| Crystal | Space group | Case | Method | Calculated band gap [eV] | experiment |
|---|---|---|---|---|---|
| tetragonal KMgSb | P4/nmm | -3% (110) biaxial strain | PBE | 1.25 | - |
| monoclinic Ge3Si7 | Cm | biaxially strained by +2% in the (100) plane, cell otherwise fixed | LDA | 0.38 | Si0.70Ge0.30 (alloy, amorphous): optical gap = 1.5 eV (film, hydrogenated (a-Si1-xGex:H)) |